Simulation summary

* stannite Cu₂ZnGeS₄ (#121), Fe on the Ge site, 1 out of 4: DFT-HSE06 (remark: doubtful: it includes the strain energy of another functional's geometry) substitution energy 0.46 eV
* HgZnS2 (Pna21), (010) surface, 15.9 Å film: DFT-r2SCAN IP 6.02 eV
* CrCo₂Zn₂ (#139), neutral Zn vacancy, 25-atom simulation cell: TM average DOS within approximately ±0.4 eV of the Fermi level 0.825 states/eV per atom
* MgZr₂ (#12), Sc on the Zr site, 1 out of 24: BEEF-vdW (remark: doubtful: it includes the strain energy of another functional's geometry) substitution energy -0.21 eV
* BaIrRh₂In₄ (#166), (101̄0) facet, 3.9 Å slab: DFT-HSE06 (remark: doubtful) average DOS within approximately ±0.2 eV of the Fermi level 0.375 states/eV per atom
* Rh₂Sn (#62): DFT-r2SCAN formation energy -0.37 eV per atom
* AuSnSb (#198): DFT-PBEsol average DOS within approximately ±0.4 eV of the Fermi level 0.371 states/eV per atom
* Y₃Ru₃Zn₈ (#12), neutral Y vacancy (12-fold site), 28-atom cell, chemical potentials of the pure elements: DFT-HSE06 (remark: doubtful: it includes the strain energy of another functional's geometry) formation energy E_f 2.95 eV
* HoAu2In (Fm-3m): DFT-PBEsol average DOS within approximately ±0.2 eV of the Fermi level 2.094 states/eV per atom, average electron speed at the Fermi level 2.018 10⁵ m/s, electron spin polarization in an energy window around EF -77.12 %, maximum local spin moment 3.570 μB
* BaSrPd₂Zn₂ (#12): N12 computed bandgap 0.00 eV
* CsVI₃ (#194), (101̄0) facet, 6.9 Å slab: PBEsol+U (remark: not the ground state) maximum local spin moment 2.718 μB
* Ca₂MgAu (#123), neutral Mg vacancy, 32-atom cell, chemical potentials of the pure elements: DFT (LDA) (remark: doubtful: it includes the strain energy of another functional's geometry) formation energy E_f 0.99 eV